{"formula": "anatase (TiO2)", "case": "As_O", "xc": "r2SCAN", "QTAIM charge of the As atom with the defect in the +7 charge state [e]": 2.91, "QTAIM charge of the As atom with the defect in the +5 charge state [e]": 1.78, "QTAIM charge of the As atom with the defect in the -1 charge state [e]": -0.73}
{"formula": "α-Al2O3", "sg": "R-3c", "case": "As on Al's site", "xc": "r2SCAN", "QTAIM charge of the As atom with the defect in the +2 charge state [e]": 2.90, "QTAIM charge of the As atom with the defect in the 0 charge state [e]": 1.77, "QTAIM charge of the As atom with the defect in the -1 charge state [e]": 1.20, "QTAIM charge of the As atom with the defect in the -2 charge state [e]": 0.55, "QTAIM charge of the As atom with the defect in the -4 charge state [e]": -0.83}
{"formula": "2H-MoTe2", "sg": "P6_3/mmc", "case": "As_Te", "xc": "r2SCAN+rVV10", "QTAIM charge of the As atom with the defect in the 0 charge state [e]": -0.49, "QTAIM charge of the As atom with the defect in the -1 charge state [e]": -0.53}
{"formula": "c-In2O3", "case": "As_O", "xc": "r2SCAN", "QTAIM charge of the As atom with the defect in the +5 charge state [e]": 1.72, "QTAIM charge of the As atom with the defect in the +4 charge state [e]": 1.15, "QTAIM charge of the As atom with the defect in the +3 charge state [e]": 0.81, "QTAIM charge of the As atom with the defect in the +1 charge state [e]": -0.18}
{"formula": "rutile MgF2", "case": "As_i", "xc": "r2SCAN", "QTAIM charge of the As atom with the defect in the -2 charge state [e]": -1.45, "QTAIM charge of the As atom with the defect in the -3 charge state [e]": -2.16}
{"formula": "Pb2ZrTiO6", "sg": "R3m", "case": "As on O's site, on the 9b site with 1 Zr + 1 Ti + 1 Pb neighbours at a mean 2.19 Å", "xc": "r2SCAN", "QTAIM charge of the As atom with the defect in the +5 charge state [e]": 1.39, "QTAIM charge of the As atom with the defect in the +3 charge state [e]": 0.73, "QTAIM charge of the As atom with the defect in the -1 charge state [e]": -1.12}
{"formula": "ordered In0.125Al0.875N", "sg": "Cm", "case": "As_i, ordered alloy", "xc": "r2SCAN", "QTAIM charge of the As atom with the defect in the +3 charge state [e]": 1.13, "QTAIM charge of the As atom with the defect in the +1 charge state [e]": -0.08, "QTAIM charge of the As atom with the defect in the 0 charge state [e]": -0.47, "QTAIM charge of the As atom with the defect in the -1 charge state [e]": -1.01}
{"formula": "ferroelectric LiNbO3", "case": "As_i", "xc": "r2SCAN", "remark": "the guest may have taken a host atom's site", "QTAIM charge of the As atom with the defect in the +5 charge state [e]": 2.86, "QTAIM charge of the As atom with the defect in the +3 charge state [e]": 1.84}